First-principles data

We ran HSE06-D3(BJ)//r2SCAN+rVV10 on tetrakis(ethylmethylamido)hafnium adsorbed on a full inhibitor layer of butylphosphonic acid (bound by BuPO3H2 + OH* → PC4H10O3* + H2O; 3.4 per nm²), less one molecule per cell, on amorphous SiO2 with 4.1 OH per nm² (1.45 nm² cell) (remark: not checked against measurements; one patch of a glass that a learned potential made; the slab has a lower form) and found that its energy of molecular adsorption, with negative values meaning bound is -1.60 eV.
When (cyclopentadienyl)tris(dimethylamido)zirconium adsorbed on a-HfO2 (6.7 OH/nm²) (in-plane cell area 1.19 nm²) is calculated with r2SCAN+rVV10 (remark: not checked against measurements; includes a rearrangement of the surface; one patch of a glass that a learned potential made), the energy of molecular adsorption, with negative values meaning bound is -1.78 eV.
We ran rev-vdW-DF2//r2SCAN+rVV10 on MoCl5 adsorbed on a full inhibitor layer of trimethylamine (bound by NMe3 → C3H8N* + ½ H2; 3.4 per nm²) on clean W(110) surface (in-plane cell area 1.48 nm²) (remark: not checked against measurements) and found that its energy of molecular adsorption, with negative values meaning bound is -3.42 eV.
We ran HSE06-D3(BJ)//r2SCAN+rVV10 on GeH4 adsorbed on H-capped germanium (100)-(2×1) surface, one H on each atom of the dimers (in-plane cell area 1.28 nm²) (remark: not checked against measurements) and found that its energy of molecular adsorption, with negative values meaning bound is -0.32 eV.
We ran rev-vdW-DF2//r2SCAN+rVV10 on methoxo(methyl)bis(methylcyclopentadienyl)hafnium adsorbed on a full inhibitor layer of butylphosphonic acid (bound by BuPO3H2 → PC4H10O3* + ½ H2; 5.4 per nm²) on bare Cu(111) (1.48 nm² cell) (remark: not checked against measurements) and found that its energy of molecular adsorption, with negative values meaning bound is -0.50 eV.
When H2 adsorbed on a full inhibitor layer of butanethiol (bound by BuSH + OH* → C4H9S* + H2O; 2.7 per nm²) on a-TiO2 (4.1 OH/nm²) (in-plane cell area 1.46 nm²) is calculated with ωB97M-V//r2SCAN+rVV10 (remark: r2SCAN+rVV10 missed its lab check on layers' densities and losses; one patch of a glass that a learned potential made), the energy of molecular adsorption, with negative values meaning bound is -0.11 eV.
When H2O adsorbed on a full inhibitor layer of acetylacetone (enol) (bound by Hacac → C5H7O2* + ½ H2; 3.3 per nm²) on bare Mo(110) (1.54 nm² cell) is calculated with RPBE//r2SCAN+rVV10 (remark: r2SCAN+rVV10 missed its lab check on layers' densities and losses; includes a rearrangement of the surface; the reference surface relaxed to a lower form), the energy of molecular adsorption, with negative values meaning bound is 0.55 eV.
We ran RPBE//r2SCAN+rVV10 on dicarbonyl(methylcyclopentadienyl)(nitrosyl)molybdenum adsorbed on clean Ru(0001) surface (in-plane cell area 1.01 nm²) (remark: not checked against measurements) and found that its energy of molecular adsorption, with negative values meaning bound is -1.59 eV.
When trimethylgallium adsorbed on a full inhibitor layer of (dimethylamino)trimethylsilane (bound by SiMe3(NMe2) + H* → SiC3H9* + C2H7N; 2.7 per nm²), less one molecule per cell, on amorphous Al2O3 with 7.2 OH per nm² (1.11 nm² cell) is calculated with r2SCAN+rVV10 (remark: not checked against measurements; one patch of a glass that a learned potential made; the slab has a lower form), the energy of molecular adsorption, with negative values meaning bound is -1.28 eV.
When bis(ethylcyclopentadienyl)ruthenium adsorbed on a full inhibitor layer of hexanethiol (bound by HexSH → C6H13S* + ½ H2; 5.6 per nm²), less one molecule per cell, on clean TiN (100) facet (in-plane cell area 1.78 nm²) is calculated with r2SCAN+rVV10 (remark: not checked against measurements), the energy of molecular adsorption, with negative values meaning bound is -0.71 eV.
We ran optB88-vdW//r2SCAN+rVV10 on bis(cyclopentadienyl)ruthenium adsorbed on a full inhibitor layer of acetic acid (bound by AcOH + NH2* → C2H3O2* + NH3; 4.3 per nm²), less one molecule per cell, on a-Si3N4 with 4.3 NH2/nm² and 4.3 NH/nm² (in-plane cell area 1.16 nm²) (remark: not checked against measurements; one patch of a glass that a learned potential made; the slab has a lower form) and found that its energy of molecular adsorption, with negative values meaning bound is -0.97 eV.
When H2 adsorbed on clean C54-TiSi2(001) (in-plane cell area 1.57 nm²) is calculated with r2SCAN+rVV10 (remark: not checked against measurements; the slab has a lower form), the energy of molecular adsorption, with negative values meaning bound is -0.43 eV.
We ran rev-vdW-DF2//r2SCAN+rVV10 on tetrakis(dimethylamido)hafnium adsorbed on hydroxylated wurtzite ZnO(0001), with 5.6 bridging OH per nm² (1.08 nm² cell) (remark: not checked against measurements; includes a rearrangement of the surface; the polar slab has an unscreened field) and found that its energy of molecular adsorption, with negative values meaning bound is -2.85 eV.
When ethanol adsorbed on H-capped silicon (100)-(2×1) surface, one H on each atom of the dimers (in-plane cell area 1.18 nm²) is calculated with optB88-vdW//r2SCAN+rVV10 (remark: not checked against measurements), the energy of molecular adsorption, with negative values meaning bound is -0.39 eV.